Simulation summary

## dissociative ionization of gaseous ZrCl₃(OCH₂CF₃) to ZrCl₃⁺ + OCH₂CF₃ + 2e⁻ by electron impact
ωB97M-V//ωB97X-D3(BJ) results
remark: not checked against measurements
thermodynamic energy threshold E_thr at 0 K: 12.84 eV

## dissociative ionization of gaseous AlCl₂(NSi₂H₆) to AlCl₂⁺ + NSi₂H₆ + 2e⁻ by electron impact
CCSD(T)//ωB97X-D3(BJ) results
remark: not checked against measurements
thermodynamic energy threshold E_thr at 0 K: 12.71 eV

## gas-phase dissociative electron attachment e⁻ + Co(CO)(NO)(OH2) → Co(NO)(OH2)⁻ (as loosely held pieces) + CO
ωB97M-V//ωB97X-D3(BJ) results
remark: not checked against measurements; unsure, as CCSD(T) disagrees; spin-contaminated
thermodynamic energy threshold E_thr at 0 K: 0.63 eV

## the gas-phase dissociative ionization e⁻ + AgO → Ag⁺ + O + 2 e⁻
r²SCAN-D4//ωB97X-D3(BJ) results
remark: not checked against measurements
thermodynamic energy threshold E_thr at 0 K: 9.98 eV

## the gas-phase dissociative electron attachment e⁻ + RuCp(CO) → Ru(CO) + Cp⁻
PBE0-D3(BJ)//ωB97X-D3(BJ) results
remark: not checked against measurements
thermodynamic energy threshold E_thr at 0 K: 1.74 eV

## electron-induced dipolar dissociation of gaseous RuHCl₃ into Cl⁻ and RuHCl₂⁺
ωB97M-V//ωB97X-D3(BJ) results
remark: not checked against measurements; a ground state's spin is unsure
thermodynamic energy threshold E_thr at 0 K: 8.55 eV

## gas-phase ion-pair formation e⁻ + GaMe2(NEt2) → GaMe(NEt2)⁺ + CH3⁻ + e⁻
ωB97M-V//ωB97X-D3(BJ) results
remark: not checked against measurements
thermodynamic energy threshold E_thr at 0 K: 8.88 eV

## gas-phase dissociative electron attachment e⁻ + ZrCpH2 → ZrCpH + H⁻
ωB97M-V//ωB97X-D3(BJ) results
remark: not checked against measurements
thermodynamic energy threshold E_thr at 0 K: 2.27 eV

## gas-phase ion-pair formation e⁻ + AlMe(NH2) → AlMe⁺ + NH2⁻ + e⁻
B2GP-PLYP-D3(BJ)//ωB97X-D3(BJ) results
remark: not checked against measurements
thermodynamic energy threshold E_thr at 0 K: 10.03 eV

## gas-phase dissociative ionization e⁻ + MoCp2F → MoCp2⁺ + F + 2 e⁻
B2GP-PLYP-D3(BJ)//ωB97X-D3(BJ) results
remark: not checked against measurements
thermodynamic energy threshold E_thr at 0 K: 10.42 eV

## gas-phase dissociative ionization e⁻ + PdH(acac) → PdH + acac⁺ (rearranged) + 2 e⁻, acac: acetylacetonato
B2GP-PLYP-D3(BJ)//ωB97X-D3(BJ) results
remark: not checked against measurements
thermodynamic energy threshold E_thr at 0 K: 11.02 eV

## CH₂SH⁺ formation from an isolated HSCH₂CH₂SH molecule (e⁻ + HSCH₂CH₂SH → CH₂SH + CH₂SH⁺ + 2e⁻), parent molecule: 1,2-ethanedithiol
r²SCAN-D4//ωB97X-D3(BJ) results
remark: not checked against measurements
thermodynamic energy threshold E_thr at 0 K: 10.63 eV

## gas-phase dissociative electron attachment e⁻ + Ru(CO)4(PMe3) → Ru(CO)4⁻ + PMe3
B2GP-PLYP-D3(BJ)//ωB97X-D3(BJ) results
remark: not checked against measurements
thermodynamic energy threshold E_thr at 0 K: 0.24 eV

## gas-phase dissociative ionization e⁻ + SiEt(NMe2)3 → Si(NMe2)3⁺ + C2H5 + 2 e⁻
PBE0-D3(BJ)//ωB97X-D3(BJ) results
remark: not checked against measurements
thermodynamic energy threshold E_thr at 0 K: 8.53 eV

## gas-phase ion-pair formation e⁻ + ZnMe(tBu) → ZnMe⁻ + tBu⁺ + e⁻
PBE0-D3(BJ)//ωB97X-D3(BJ) results
remark: not checked against measurements
thermodynamic energy threshold E_thr at 0 K: 8.36 eV

## dissociative ionization of gaseous SiCl₂(NCO) to SiCl₂⁺ + NCO + 2e⁻ by electron impact
r²SCAN-D4//ωB97X-D3(BJ) results
remark: not checked against measurements
thermodynamic energy threshold E_thr at 0 K: 12.69 eV

## gas-phase dissociative attachment (e + IrO₂(OH)₂ → OH + IrO₂(OH)⁻)
CCSD(T)//ωB97X-D3(BJ) results
remark: not checked against measurements; some of this molecule's thresholds have a large triples correction
thermodynamic energy threshold E_thr at 0 K: -0.63 eV

## the gas-phase dissociative ionization e⁻ + GaH2F → GaH2 + F⁺ + 2 e⁻
CCSD(T)//ωB97X-D3(BJ) results
remark: not checked against measurements
thermodynamic energy threshold E_thr at 0 K: 23.07 eV

## dissociative attachment process e + Si₃H₈ → H⁻ + SiH(SiH₃)₂ in the gas phase
PBE0-D3(BJ)//ωB97X-D3(BJ) results
remark: not checked against measurements
thermodynamic energy threshold E_thr at 0 K: 2.90 eV

## dissociative attachment process e + ZrCl₂(OH) → Cl⁻ + ZrCl(OH) in the gas phase
r²SCAN-D4//ωB97X-D3(BJ) results
remark: not checked against measurements; a ground state's spin is unsure
thermodynamic energy threshold E_thr at 0 K: 1.80 eV

## gas-phase reaction e + IrOBr₃ → IrBr₃ + O⁺ + 2e
CCSD(T)//ωB97X-D3(BJ) results
remark: not checked against measurements; some of this molecule's thresholds have a large triples correction
thermodynamic energy threshold E_thr at 0 K: 17.61 eV

## Br atom elimination from AuBr₂ upon gas-phase electron capture to leave the AuBr⁻ anion
r²SCAN-D4//ωB97X-D3(BJ) results
remark: not checked against measurements
thermodynamic energy threshold E_thr at 0 K: 0.42 eV

## gas-phase dissociative ionization e⁻ + SiCpCl3 → SiCl3 + Cp⁺ + 2 e⁻
B2GP-PLYP-D3(BJ)//ωB97X-D3(BJ) results
remark: not checked against measurements
thermodynamic energy threshold E_thr at 0 K: 11.42 eV

## gas-phase dissociative electron attachment e⁻ + InMe2(hfac) → InMe(hfac)⁻ + CH3, hfac: hexafluoroacetylacetonato
PBE0-D3(BJ)//ωB97X-D3(BJ) results
remark: not checked against measurements
thermodynamic energy threshold E_thr at 0 K: 0.49 eV

## gas-phase dissociative ionization e⁻ + (SiMeCl2)2 → CH3SiCl2SiCl2 + CH3⁺ + 2 e⁻, parent molecule: 1,1,2,2-tetrachloro-1,2-dimethyldisilane
PBE0-D3(BJ)//ωB97X-D3(BJ) results
remark: not checked against measurements
thermodynamic energy threshold E_thr at 0 K: 13.68 eV

## gas-phase ion-pair formation e⁻ + LaMe → La⁺ + CH3⁻ + e⁻
B2GP-PLYP-D3(BJ)//ωB97X-D3(BJ) results
remark: not checked against measurements; an atom's spin-orbit lowering may be too small
thermodynamic energy threshold E_thr at 0 K: 8.30 eV

## the gas-phase dissociative electron attachment e⁻ + GaBrI → GaBr⁻ + I
r²SCAN-D4//ωB97X-D3(BJ) results
remark: not checked against measurements
thermodynamic energy threshold E_thr at 0 K: 0.74 eV

## gas-phase dissociative electron attachment e⁻ + Si(allyl)H3 → Si(allyl)H2⁻ (rearranged) + H
B2GP-PLYP-D3(BJ)//ωB97X-D3(BJ) results
remark: not checked against measurements
thermodynamic energy threshold E_thr at 0 K: 2.54 eV

## the gas-phase ion-pair formation e⁻ + SiMe2(NEtMe) → SiMe(NEtMe)⁺ + CH3⁻ + e⁻
CCSD(T)//ωB97X-D3(BJ) results
remark: not checked against measurements
thermodynamic energy threshold E_thr at 0 K: 9.45 eV

## the gas-phase ion-pair formation e⁻ + SnCl2(AsH3) → SnCl2⁻ + AsH3⁺ + e⁻
PBE0-D3(BJ)//ωB97X-D3(BJ) results
remark: not checked against measurements
thermodynamic energy threshold E_thr at 0 K: 8.48 eV

## gas-phase dissociative ionization e⁻ + BH2(SMe) → BH2⁺ + SMe + 2 e⁻
CCSD(T)//ωB97X-D3(BJ) results
remark: not checked against measurements
thermodynamic energy threshold E_thr at 0 K: 12.97 eV

## gas-phase reaction e + Ru(O)H → RuO + H⁺ + 2e
PBE0-D3(BJ)//ωB97X-D3(BJ) results
remark: not checked against measurements
thermodynamic energy threshold E_thr at 0 K: 16.32 eV